Within BEEF-vdW on rev-vdW-DF2 geometries, an ordered monolayer of the amine C12H27N (R-NH2 → RNH2*, R = dodecyl) on clean monoclinic HfO2(001) (remark: this kind of calculation missed its lab check; at one density or more, includes a rearrangement of the surface) is found to have a surface coverage giving the lowest energy per molecule, out of 2.53 and 3.79 of 2.53 molecules/nm². An ordered monolayer of the carboxylic acid C13H26O2 (R-COOH → RCOO* + ½ H2, R = dodecyl) on bare Cu(100) was studied in BEEF-vdW on rev-vdW-DF2 geometries (remark: this kind of calculation missed its lab check), where its surface coverage that minimizes the energy per molecule (out of 3.94, 4.51 and 5.26) equals 4.51 molecules/nm². Within optB88-vdW on rev-vdW-DF2 geometries, an ordered monolayer of the carboxylic acid C5H10O2 (R-COOH → RCOO* + H*, R = butyl, H* on a surface anion) on unmodified Cu2O (111) surface (remark: this kind of calculation missed its lab check; a non-stoichiometric surface may be more stable; at one density or more, not every molecule is bonded to the surface; at one density or more, protons moved, so the layer isn't quite the equation's product; at one density or more, includes a rearrangement of the surface) is found to have a surface coverage giving the lowest energy per molecule, out of 3.23 and 4.84 of 3.23 molecules/nm². Within rev-vdW-DF2, an ordered monolayer of the thiol C6H6S (R-SH → RS* + ½ H2, R = phenyl) on unmodified TiN (100) surface (remark: this kind of calculation missed its lab check) is found to have a surface coverage that minimizes the energy per molecule (out of 3.2, 3.74 and 4.48) of 3.20 molecules/nm². An ordered monolayer of the thiol C11H24S (R-SH → RS* + H*, R = undecyl, H* on a surface anion) on bare monoclinic WO3(001) was studied in r2SCAN+rVV10 on rev-vdW-DF2 geometries (remark: this kind of calculation missed its lab check; at one density or more, protons moved, so the layer isn't quite the equation's product), where its surface coverage giving the lowest energy per molecule, out of 1.84 and 3.69 equals 3.69 molecules/nm². An ordered monolayer of the thiol C12H26S (R-SH → RS* + ½ H2, R = dodecyl) on bare Ru(0001) was studied in BEEF-vdW on rev-vdW-DF2 geometries (remark: this kind of calculation missed its lab check), where its surface coverage that minimizes the energy per molecule (out of 3.97, 4.54 and 5.29) equals 5.29 molecules/nm². Within BEEF-vdW on rev-vdW-DF2 geometries, an ordered monolayer of the alkyne C6H10 (Si-H* + R-C≡CH → Si-CH=CHR*, R = butyl) on Si(111) with every atop Si site capped by one H atom (remark: this kind of calculation missed its lab check) is found to have a surface coverage that minimizes the energy per molecule (out of 3.13, 3.91 and 5.21) of 3.91 molecules/nm². Within BEEF-vdW on rev-vdW-DF2 geometries, an ordered monolayer of the carboxylic acid C13H23F3O2 (R-COOH → RCOO* + H*, R = 12,12,12-trifluorododecyl, H* on a surface anion) on alpha-phase Al2O3 with a clean exposed (0001) plane (remark: this kind of calculation missed its lab check; at one density or more, includes a rearrangement of the surface; at one density or more, a surface atom has sunk, which raises the work function, and another form may be as low) is found to have a surface coverage that minimizes the energy per molecule (out of 2.56, 3.41 and 3.83) of 3.41 molecules/nm².